Simulation summary

Crystal & Space group & System & Theory & Calculated band gap [eV] \\
\hline
InAl$_{5}$N$_{6}$ & P3m1 & -2% biaxial strain in the (0001) plane & DFT (LDA) & 1.3 \\
WIr$_{2}$ & C2/m & - & DFT-PBEsol & 0.0 \\